Computed values

LiOH in P4/nmm | LDA | lowest Γ-point phonon frequency excluding acoustic modes (imaginary reported as negative): 258.6 1/cm | one-third of the trace of the high-frequency dielectric tensor: 2.470 | directionally averaged long-wavelength refractive index: 1.572 | Δn (ne − no): -0.036 [measured: refractive index 1.464]
La₂O₂Se in P3̄m1, (0001) biaxial strain, ε = -3% | PBEsol | lowest Γ-point phonon frequency excluding acoustic modes (imaginary reported as negative): 105.9 1/cm
ordered Sc₀.₇₅Ga₀.₁₂₅Al₀.₁₂₅N in P3m1 | MACE-MPA-0 (machine-learned potential) (remark: doubtful) | lowest Γ-point phonon frequency excluding acoustic modes (imaginary reported as negative): 72.06 1/cm
Au3Cu in Pm-3m, -1% uniaxial strain along [001] | EAM (force field) | lowest Γ-point phonon frequency excluding acoustic modes (imaginary reported as negative): 82.43 1/cm
rock-salt TiN in Fm-3m, +1.5% uniaxial strain along [110] | PET-OMAD-S (machine-learned potential) | lowest Γ-point phonon frequency excluding acoustic modes (imaginary reported as negative): 521.7 1/cm
Ag₃In in P3̄m1, (0001) biaxial strain, ε = +1.2% | PET-OMat-S (machine-learned potential) | lowest Γ-point phonon frequency excluding acoustic modes (imaginary reported as negative): 40.95 1/cm
Cd3SSeTe in P3m1, +3% biaxial strain in the (0001) plane | r2SCAN | lowest Γ-point phonon frequency excluding acoustic modes (imaginary reported as negative): 29.05 1/cm
WMo2 in Fmmm | PBE | lowest Γ-point phonon frequency excluding acoustic modes (imaginary reported as negative): 127.3 1/cm
Ge₂SSc₂Te₄ in Cm | SevenNet-l3i5 (machine-learned potential) | lowest Γ-point phonon frequency excluding acoustic modes (imaginary reported as negative): -143.2 1/cm
CaF2-type CoSi₂, (111) biaxial strain, ε = -1% | GFN1-xTB (tight binding) | lowest Γ-point phonon frequency excluding acoustic modes (imaginary reported as negative): 312.7 1/cm
In2AlAs2Sb in I-4m2 | PET-MAD-S 1.6 (machine-learned potential) | lowest Γ-point phonon frequency excluding acoustic modes (imaginary reported as negative): 46.63 1/cm
AlN₃Sc₂ in Immm, (001) biaxial strain, ε = -1.5% | PBEsol | lowest Γ-point phonon frequency excluding acoustic modes (imaginary reported as negative): 200.7 1/cm